Simulation summary

BaCrO$_{4}$ (I4$_{1}$/amd) / r2SCAN / conduction-band effective mass 1.44 m₀
MnFe$_{2}$Ni$_{3}$ (C2/m), (100) facet, film thickness 7.4 Å / LDA / work function Φ 4.17 eV
LiLuC$_{2}$O$_{6}$ (R$\bar{3}$), Hg$_{Li}$, 1 of 4 replaced / vdW-DF-C09 / total magnetic moment per cell 1 μ_B / maximum atom-resolved spin moment 0.488 μ_B
rock salt VN / HSE06 / electronic density of states near the Fermi level (within about 0.4 eV) 0.585 states/eV per atom
Mn$_{2}$Ga$_{5}$ (P4/mbm), Cu$_{Mn}$, 1 of 12 replaced / PET-OMat-S (machine-learned potential) / substitution energy 0.70 eV
NaLi2Lu3Rh3Sb3 (Imm2) / SCAN (remark: doubtful: it includes the strain energy of another functional's geometry) / ΔH$_{f}$ -0.86 eV atom⁻¹
TiMo$_{2}$VS$_{8}$ (P3m1), Sc$_{Mo}$ (site 1 of 2), 1 of 6 replaced / rVV10 / electronic density of states near the Fermi level (within about 0.4 eV) 0.387 states/eV per atom / spin polarisation near the Fermi level -12.53 % / total magnetic moment per cell 2.575 μ_B / maximum atom-resolved spin moment 0.837 μ_B
La$_{2}$Rh$_{2}$Pd (P4/mbm), (100) facet, film thickness 11.0 Å / SevenNet-l3i5 (machine-learned potential) / surface formation energy 0.79 J/m^2
Zr2TiNb2N5 (I4mm), (110) surface, 8.8 Å film / r2SCAN / electronic density of states near the Fermi level (within about 0.2 eV) 0.321 states/eV per atom
B4P2AsSb (Cm), (010) surface, 5.0 Å film / HSE06 / electron affinity (EA) 5.20 eV
Pt$_{6}$Cu$_{5}$As (Immm), Pt$_{Cu}^{×}$ (site 1 of 3), calculated in a cell of 36 atoms / r2SCAN / electronic density of states near the Fermi level (within about 0.4 eV) 0.465 states/eV per atom
Mg$_{2}$InBi (Pmmn), (100) facet, film thickness 8.0 Å / PBEsol (remark: doubtful) / electronic density of states near the Fermi level (within about 0.2 eV) 0.405 states/eV per atom
PtPd (P$\bar{6}$m2), (11$\bar{2}$0) facet, film thickness 6.8 Å / HSE12 (remark: doubtful) / electronic density of states near the Fermi level (within about 0.2 eV) 0.751 states/eV per atom
NaCuF$_{3}$ (Pnma), (100) facet, film thickness 5.6 Å / r²SCAN+D3(BJ) (remark: doubtful: it includes the strain energy of another functional's geometry) / surface formation energy 0.49 J/m^2
Mg$_{5}$VO$_{6}$ (C2/m), (010) facet, film thickness 4.5 Å / HSE06 / net magnetic moment μ 0.21 Bohr magnetons per atom
BaRuPF (P4/nmm) / r2SCAN / ΔH$_{f}$ -2.25 eV atom⁻¹
YScGa (Pnma), (001) facet, film thickness 8.2 Å / LDA (remark: doubtful: it includes the strain energy of another functional's geometry) / surface formation energy 1.34 J/m^2
V$_{4}$W$_{3}$Cr (P4/mmm), (110) facet, film thickness 4.3 Å / WC (remark: doubtful: it includes the strain energy of another functional's geometry) / surface formation energy 3.33 J/m^2
Cu$_{4}$Zn$_{3}$ (R$\bar{3}$), Ga$_{Zn}$, 1 of 12 replaced / BEEF-vdW / electronic density of states near the Fermi level (within about 0.4 eV) 0.259 states/eV per atom
YMn4Si2(110) surface (Cmmm), 14.7 Å thick layer / HSE06 (remark: doubtful: it includes the strain energy of another functional's geometry) / surface formation energy 2.63 J/m^2
Cu$_{9}$Al$_{2}$In (Immm) / HSE06 (remark: doubtful: it includes the strain energy of another functional's geometry) / ΔH$_{f}$ -0.13 eV atom⁻¹
CaAs$_{2}$ (Pnma), (010) facet, film thickness 9.4 Å / rSCAN (remark: doubtful: it includes the strain energy of another functional's geometry) / surface formation energy 0.51 J/m^2
TaVB$_{3}$ (Cmcm) / PET-MAD-S 1.6 (machine-learned potential) / compression modulus 254 GPa
NdTeCl (P4/nmm) / HSE06 (remark: doubtful) / calculated electronic band gap 1.01 eV